DFT results

AgMg₅Se₆ in C2/m | DFT-r2SCAN | volume-normalized absorption cross section of a small nanosphere in water (400–700 nm) 2.4 μm²/μm³ | volume-normalized absorption cross section of a small nanosphere in water (700–1350 nm) 11 μm²/μm³
As₂CoLaRh in P4/nmm | DFT-r2SCAN | volume-normalized absorption cross section of a small nanosphere in water (400–700 nm) 15 μm²/μm³ | volume-normalized absorption cross section of a small nanosphere in water (700–1350 nm) 5.3 μm²/μm³
La2Rh3CuAs4 in P-4m2 | DFT-r2SCAN | volume-normalized absorption cross section of a small nanosphere in water (400–700 nm) 17 μm²/μm³ | volume-normalized absorption cross section of a small nanosphere in water (700–1350 nm) 8.0 μm²/μm³
BaGa₂Si₂ in Cmcm | DFT-r2SCAN | volume-normalized absorption cross section of a small nanosphere in water (400–700 nm) 7.4 μm²/μm³ | volume-normalized absorption cross section of a small nanosphere in water (700–1350 nm) 2.8 μm²/μm³
Ir₈Rh in I4/mmm | DFT-r2SCAN | volume-normalized absorption cross section of a small nanosphere in water (400–700 nm) 6.8 μm²/μm³ | volume-normalized absorption cross section of a small nanosphere in water (700–1350 nm) 1.9 μm²/μm³
CaY3Ru2 in P4/mmm | DFT-r2SCAN | volume-normalized absorption cross section of a small nanosphere in water (400–700 nm) 23 μm²/μm³ | volume-normalized absorption cross section of a small nanosphere in water (700–1350 nm) 6.8 μm²/μm³
Cu₃S₂Te in C2/m | DFT-r2SCAN | volume-normalized absorption cross section of a small nanosphere in water (400–700 nm) 27 μm²/μm³ | volume-normalized absorption cross section of a small nanosphere in water (700–1350 nm) 13 μm²/μm³
La₂PdPt₃Zn₄ in P4̄m2 | DFT-r2SCAN | volume-normalized absorption cross section of a small nanosphere in water (400–700 nm) 21 μm²/μm³ | volume-normalized absorption cross section of a small nanosphere in water (700–1350 nm) 5.2 μm²/μm³